DFT results

Pd2Cu3 (C2/m), Au(Pd) defect, site fraction 1/12
functional: DFT-PBEsol
density of states within about 0.4 eV of the Fermi energy: 0.417 states/eV per atom

Fe7InCN (F-43m)
functional: PBEsol+SOC
remark: doubtful: it includes the strain energy of another functional's geometry
alloy formation enthalpy from the Fm-3m parent compounds Fe7InN2 and Fe7InC2: 7.070 meV atom⁻¹

Fe5CoPt4 (Pmmm), (110) facet, film thickness 6.5 Å
functional: optB88-vdW
computed E_gap: 0.00 eV

ordered GaSe0.75S0.25 (Pmc21)
functional: HSE06+D3
a-axis lattice constant: 3.715 angstrom
b-axis length: 6.434 angstrom
cell length c: 16.29 angstrom
ρ: 4.672 g/cc
average distance from each atom to its closest neighbor: 2.410 angstrom
average interlayer spacing: 8.145 angstrom

Pb3Sn2STe4 (R3m), (11-20) facet, film thickness 8.9 Å
functional: DFT (LDA)
computed E_gap: 0.92 eV

YPd2Sb (P63/mmc), (10-10) facet, film thickness 11.7 Å
functional: hybrid DFT (HSE06)
computed E_gap: 0.00 eV

Cs2SnHgBr6 (R-3), neutral Br(i) defect, 30-atom simulation cell, with respect to the elemental phases
functional: DFT (r2SCAN)
remark: doubtful: it includes the strain energy of another functional's geometry
ΔEf: 0.23 eV

Ti4AlC2S (P-6m2), (11-20) facet, film thickness 6.2 Å
functional: DFT-PBEsol
workfunction: 3.59 eV

HfSn2GeO8 (Cm), neutral V(O) defect (site 7 of 8), 36-atom simulation cell, with respect to the elemental phases
functional: DFT-PBEsol
ΔEf: 3.98 eV

CrMnCoSi (F-43m), neutral Mn-on-Si antisite, 32-atom cell, from the pure elements
functional: r2SCAN+rVV10
remark: doubtful: the run may have ended in a false, metastable or unconverged electronic or spin state
ΔEf: 1.38 eV

Nb2Mo2CN3 (P2/m), P substituting for N (site 2 of 3), 1 in 12
functional: DFT (r2SCAN)
density of states within about 0.4 eV of the Fermi energy: 0.295 states/eV per atom

Y2CoZn (Fm-3m), (110) facet, film thickness 9.6 Å
functional: hybrid DFT (HSE06)
workfunction: 3.24 eV